cubic LaPt2(110)/cubic Au(110) interface, fit 4 by r²SCAN+rVV10 -> ideal work of separation (W_sep) 2.84 J m-2, shortest film–substrate distance 2.68 angstrom, contact potential difference -2.26 eV
I-42d MgGeAs2(110) on I4/mmm Nd2O2Te(101) by r²SCAN+rVV10 -> ideal work of separation (W_sep) 0.611 J m-2, shortest film–substrate distance 2.88 angstrom, interfacial dipole shift 1.69 eV
rhombohedral RbLuS2(10-11)/tetragonal SnO2(100) interface by r²SCAN+rVV10 -> ideal work of separation (W_sep) 0.660 J m-2, shortest film–substrate distance 2.24 angstrom, interfacial dipole shift -2.17 eV
monoclinic MgWO4(110)/tetragonal CaCrO4(101) interface by r²SCAN+rVV10 -> ideal work of separation (W_sep) 1.17 J m-2, shortest film–substrate distance 2.04 angstrom, interfacial dipole shift 0.779 eV
cubic TmMg(100)/hexagonal WS2(0001) interface by r²SCAN+rVV10 (remark: this method failed a lab check: work of separation) -> ideal work of separation (W_sep) 1.51 J m-2
cubic HfW2(111)/hexagonal Nb2AlC(0001) interface by r²SCAN+rVV10 -> ideal work of separation (W_sep) 6.51 J m-2, shortest film–substrate distance 2.83 angstrom, contact potential difference 0.266 eV
P63mc PbI2(0001) [4H polytype] on R-3m RbSmS2(0001), fit 2 by r²SCAN+rVV10 -> ideal work of separation (W_sep) 0.197 J m-2, shortest film–substrate distance 3.62 angstrom, interfacial dipole shift 2.04 eV
orthorhombic PtSi(011)/cubic Cu(111) interface by r²SCAN+rVV10 -> ideal work of separation (W_sep) 2.77 J m-2, shortest film–substrate distance 2.21 angstrom, contact potential difference 0.0969 eV
monoclinic MoTe2(001)/orthorhombic NiSi(011) interface by r²SCAN+rVV10 -> ideal work of separation (W_sep) 0.774 J m-2, shortest film–substrate distance 2.54 angstrom, contact potential difference -0.102 eV
Fm-3m Rh(111) on P-3m1 BaMg2As2(0001) by r²SCAN+rVV10 (remark: this method failed a lab check: work of separation) -> ideal work of separation (W_sep) 2.06 J m-2
Ia-3 Tm2O3(110) on P4/mmm K2PtCl4(201) by r²SCAN+rVV10 -> ideal work of separation (W_sep) 0.477 J m-2, shortest film–substrate distance 2.52 angstrom, interfacial dipole shift 0.0627 eV
tetragonal ThCl4(001)/cubic BaSnO3(100) interface, fit 2 by r²SCAN+rVV10 -> ideal work of separation (W_sep) 0.836 J m-2, shortest film–substrate distance 2.10 angstrom, interfacial dipole shift 3.02 eV
F-43m AlAs(110) on Fm-3m AgCl(100) by r²SCAN+rVV10 -> ideal work of separation (W_sep) 1.06 J m-2, shortest film–substrate distance 2.26 angstrom, interfacial dipole shift 1.10 eV
orthorhombic RuB2(100)/orthorhombic BaSi2O5(100) interface by r²SCAN+rVV10 (remark: this method failed a lab check: work of separation) -> ideal work of separation (W_sep) 0.329 J m-2
P-3m1 La2O2S(0001) on Cmcm Ta3N5(001) by r²SCAN+rVV10 -> ideal work of separation (W_sep) 1.60 J m-2, shortest film–substrate distance 2.03 angstrom, interfacial dipole shift -0.552 eV
cubic V3Sn(110)/cubic Au(111) interface, fit 3 by r²SCAN+rVV10 -> ideal work of separation (W_sep) 4.27 J m-2, shortest film–substrate distance 2.60 angstrom, contact potential difference -1.30 eV
hexagonal NbN(10-10)/cubic TiN(100) interface by r²SCAN+rVV10 -> ideal work of separation (W_sep) 3.80 J m-2, shortest film–substrate distance 2.01 angstrom, contact potential difference 2.64 eV
triclinic CaGe2O5(010)/tetragonal BiOBr(001) interface by r²SCAN+rVV10 -> ideal work of separation (W_sep) 0.380 J m-2, shortest film–substrate distance 2.34 angstrom, interfacial dipole shift -0.669 eV
cubic Co2MnSn(110)/cubic La(110) interface, fit 3 by r²SCAN+rVV10 -> ideal work of separation (W_sep) 2.56 J m-2, shortest film–substrate distance 2.54 angstrom, contact potential difference 1.57 eV
cubic AlSb(110)/rhombohedral BiAlO3(11-20) interface by r²SCAN+rVV10 -> ideal work of separation (W_sep) 1.40 J m-2, shortest film–substrate distance 1.74 angstrom, interfacial dipole shift 1.26 eV
hexagonal Mg(0001)/rhombohedral LaAlO3(10-14) interface, fit 3 by r²SCAN+rVV10 (remark: this method failed a lab check: work of separation) -> ideal work of separation (W_sep) 0.946 J m-2
cubic CaS(100)/tetragonal LaSF(001) interface, fit 2 by r²SCAN+rVV10 -> ideal work of separation (W_sep) 0.333 J m-2, shortest film–substrate distance 3.05 angstrom, interfacial dipole shift -0.447 eV
TiN(001) on KBr(001) (rock salt structure) by r²SCAN+rVV10 (remark: this method failed a lab check: a work of adhesion's change between two substrates) -> separation work 0.350 J m-2, effective work of adhesion min(W_sep, 2γ_metal) 0.345 J m-2, contact angle (CA) 144 deg
hexagonal NbAu2(10-10)/orthorhombic Ta3N5(001) interface by r²SCAN+rVV10 (remark: this method failed a lab check: work of separation) -> ideal work of separation (W_sep) 3.49 J m-2